Simulation summary

Compound & Space group & Case & Theory & Result & observed \\
\hline
SnCoHf & P$\bar{6}$2m, hexagonal & - & r²SCAN & crystal density 11.44 g/cm3; decomposition energy ΔE$_d$ (compound minus competing phases) 13 meV per atom; cohesive energy (E$_{coh}$) 5.16 eV atom⁻¹; DOS at the Fermi level 0.21 per eV per atom & - \\
zincblende InAs & F$\bar{4}$3m, cubic & - & r²SCAN+rVV10 & crystal density 5.60 g/cm3; decomposition energy ΔE$_d$ (compound minus competing phases) -273 meV per atom; cohesive energy (E$_{coh}$) 3.21 eV atom⁻¹ & density 5.667 g/cm³ (cubic, 300 K), cohesive energy 549 kJ/mol (zinc blende) \\
AlFe$_3$ & R$\bar{3}$m, rhombohedral & - & r²SCAN & crystal density 6.67 g/cm3; decomposition energy ΔE$_d$ (compound minus competing phases) -5 meV per atom; cohesive energy (E$_{coh}$) 4.58 eV atom⁻¹; DOS at the Fermi level 0.39 per eV per atom & AlFe3 (DO3, Fm-3m): density 6.72 g/cm³ (listed for Cr-containing AlFe3 (about 5% Cr, minor Mo, Nb, Zr, B)) \\
AlSc$_3$N$_2$ & P6$_3$/mmc, hexagonal & - & r²SCAN & crystal density 3.62 g/cm3; decomposition energy ΔE$_d$ (compound minus competing phases) 59 meV per atom; cohesive energy (E$_{coh}$) 5.78 eV atom⁻¹; DOS at the Fermi level 0.35 per eV per atom & - \\
GdNa$_2$KBr$_6$ & R3, rhombohedral & - & r²SCAN & crystal density 3.58 g/cm3; decomposition energy ΔE$_d$ (compound minus competing phases) 15 meV per atom; cohesive energy (E$_{coh}$) 3.47 eV atom⁻¹ & - \\
Sr2AlNbO6 & Fm-3m & - & r²SCAN & crystal density 5.50 g/cm3; decomposition energy ΔE$_d$ (compound minus competing phases) -47 meV per atom; cohesive energy (E$_{coh}$) 6.35 eV atom⁻¹ & - \\
GaSc$_3$O$_6$ & Ia$\bar{3}$, cubic & - & r²SCAN & crystal density 4.38 g/cm3; decomposition energy ΔE$_d$ (compound minus competing phases) 45 meV per atom; cohesive energy (E$_{coh}$) 6.57 eV atom⁻¹ & - \\
ThNbN3 & Cmcm & - & r²SCAN & crystal density 8.13 g/cm3; decomposition energy ΔE$_d$ (compound minus competing phases) 48 meV per atom; cohesive energy (E$_{coh}$) 6.90 eV atom⁻¹ & - \\
CrSi2-type NbGe$_2$ & - & - & r²SCAN & crystal density 8.15 g/cm3; decomposition energy ΔE$_d$ (compound minus competing phases) -33 meV per atom; cohesive energy (E$_{coh}$) 5.06 eV atom⁻¹; DOS at the Fermi level 0.47 per eV per atom & density 8.2 g/cm³ (CrSi2 type, x-ray density) \\
SnCd$_2$SiN$_4$ & Pmn2$_1$, orthorhombic & - & r²SCAN & crystal density 6.53 g/cm3; decomposition energy ΔE$_d$ (compound minus competing phases) 118 meV per atom; cohesive energy (E$_{coh}$) 3.91 eV atom⁻¹ & - \\
Ta$_2$Hf$_2$C$_3$Cl & R3m, rhombohedral & NSP calculation & r²SCAN & crystal density 10.79 g/cm3; cohesive energy (E$_{coh}$) 7.45 eV atom⁻¹; DOS at the Fermi level 0.741 per eV per atom & - \\
Sn$_3$PbO$_5$ & P2$_1$, monoclinic & - & r²SCAN & crystal density 7.11 g/cm3; decomposition energy ΔE$_d$ (compound minus competing phases) 409 meV per atom; cohesive energy (E$_{coh}$) 4.13 eV atom⁻¹ & - \\